DFT results

Crystal & Case & Method & Remark & Barrier to domain-wall motion in the defect-free reference, same wall area [eV] \\
\hline
vacancy of O at the head-to-tail 90° domain wall on (011) in polar orthorhombic (Pca21) Hf0.5Zr0.5O2 & a twin that exchanges b and c, by the operation (a,c,b), cations ordered in planes that alternate along a, charge 0, defect at (0.25, 0.75, 0.75) of the non-polar parent's cell, 3-fold O site, one defect per 75 Å² of wall, wall moving with oxygen staying in its cation tetrahedron & LDA on r2SCAN+rVV10 geometries & not checked against measurements & 0.088 \\
wurtzite GaN with Be replacing Ga at the 180° domain wall on (21$\bar{3}$0) & kinked IDB*, kink spacing 2½ cells, migrating by kink motion, charge state -1, one defect per 87 Å² of wall & HSE06 on r2SCAN+rVV10 geometries & not checked against measurements & 1.137 \\
Mn in place of Al at the 180° domain wall on (11-20) in wurtzite AlN & the armchair inversion boundary, charge -1, one defect per 107 Å² of wall, wall moving held flat & r2SCAN on r2SCAN+rVV10 geometries & not checked against measurements & 2.048 \\
wurtzite GaN with Mg replacing Ga at the 180° domain wall on (11$\bar{2}$0) & armchair 180° wall, charge state -1, A = 114 Å² per defect, wall moved as a whole and held flat & r2SCAN on r2SCAN+rVV10 geometries & not checked against measurements & 2.256 \\